{"compound": "CrZr3S6", "space_group": "R-3", "method": "r2SCAN", "resistivity–mean free path product along the worst axis [×10⁻¹⁶ Ω m²]": 394}
{"compound": "Ca2ZnPtO6", "space_group": "P21/c", "method": "r2SCAN", "resistivity–mean free path product along the worst axis [×10⁻¹⁶ Ω m²]": 51.1, "spin polarisation of the current [%]": -97}
{"compound": "trigonal LaRhTe", "space_group": "P3m1, No. 156", "method": "r2SCAN", "resistivity–mean free path product along the worst axis [×10⁻¹⁶ Ω m²]": 55.7}
{"compound": "HfNiCu", "space_group": "Cmcm", "method": "r2SCAN", "resistivity–mean free path product along the worst axis [×10⁻¹⁶ Ω m²]": 15.1}
{"compound": "tetragonal Sr2Ni3RhSn4", "space_group": "P-4m2, No. 115", "method": "r2SCAN", "resistivity–mean free path product along the worst axis [×10⁻¹⁶ Ω m²]": 33.4}
{"compound": "Ag3O4", "space_group": "P21/c", "method": "r2SCAN", "resistivity–mean free path product along the worst axis [×10⁻¹⁶ Ω m²]": 48.7, "spin polarisation of the current [%]": 1}
{"compound": "orthorhombic ZrTiBi", "space_group": "Cmcm, No. 63", "method": "r2SCAN", "resistivity–mean free path product along the worst axis [×10⁻¹⁶ Ω m²]": 39.0, "spin polarisation of the current [%]": 16}
{"compound": "monoclinic Ba2Pd6ZnGa", "space_group": "C2/m, No. 12", "method": "r2SCAN", "resistivity–mean free path product along the worst axis [×10⁻¹⁶ Ω m²]": 30.5}
{"compound": "monoclinic Sc2TiCo2", "space_group": "C2/c, No. 15", "method": "r2SCAN", "resistivity–mean free path product along the worst axis [×10⁻¹⁶ Ω m²]": 23.5}
{"compound": "monoclinic Sc3ZrO", "space_group": "Cm, No. 8", "method": "r2SCAN", "resistivity–mean free path product along the worst axis [×10⁻¹⁶ Ω m²]": 66.5}
{"compound": "LaScRuO6", "space_group": "P312", "method": "r2SCAN", "resistivity–mean free path product along the worst axis [×10⁻¹⁶ Ω m²]": 105, "spin polarisation of the current [%]": 100}
{"compound": "Nb3As2", "space_group": "P4/m", "method": "r2SCAN", "resistivity–mean free path product along the worst axis [×10⁻¹⁶ Ω m²]": 25.6}
{"compound": "orthorhombic Nb3Mn", "space_group": "Cmcm, No. 63", "method": "r2SCAN", "resistivity–mean free path product along the worst axis [×10⁻¹⁶ Ω m²]": 17.1}
{"compound": "orthorhombic CaRh2Ga3", "space_group": "Cmcm, No. 63", "method": "r2SCAN", "resistivity–mean free path product along the worst axis [×10⁻¹⁶ Ω m²]": 22.2}
{"compound": "Ti2NbAlC", "space_group": "P4/mmm", "method": "r2SCAN", "resistivity–mean free path product along the worst axis [×10⁻¹⁶ Ω m²]": 38.8}
{"compound": "tetragonal YCoAl5", "space_group": "P4/mmm, No. 123", "method": "r2SCAN", "resistivity–mean free path product along the worst axis [×10⁻¹⁶ Ω m²]": 40.6}